First-principles data

crystal	system	theory	¹³C hyperfine tensor eigenvalue with the smallest absolute value [MHz]	principal ¹³C hyperfine coupling constant of intermediate magnitude [MHz]	largest-magnitude principal component of the carbon-13 HFC tensor [MHz]	core spin-polarisation contribution to the ¹³C Fermi contact term [MHz]
cubic diamond (carbon)	S–S defect pair (S_C–S_C), charge -1, spin 1/2, about Cs symmetry, nucleus: C with 3 C at 1.50 to 1.52 Å and 1 S at 1.78 Å, 1.78 Å from the atom with the most spin, mean of 2 alike	HSE06 hybrid DFT	16.0	17.1	27.2	-2.54
4H-silicon carbide	Ge–O defect pair (Ge_Si–O_C), 4H polytype, charge +1, spin 1/2, on the hexagonal site of C and the quasi-cubic site of Si, about Cs symmetry, nucleus: C with 3 Si at 1.87 to 1.88 Å and 1 Ge at 1.93 Å, 1.93 Å from the atom with the most spin, mean of 2 alike	HSE06 hybrid DFT	3.14	3.47	14.7	-2.77